Simulation summary

At the r2SCAN+rVV10 level, Ba4Ag4Si2Te9 (space group No. 55) shows an electron mass (along b) of 0.25 m_e, an electron mass (along c) of 0.32 m_e and an electron mass (along a) of 1.7 m_e.
According to r2SCAN+rVV10, Rb3Er3PaS8 (space group R-3m) has an electron mass (in the ab plane) of 0.77 m_e and an electron mass (along c) of 0.79 m_e.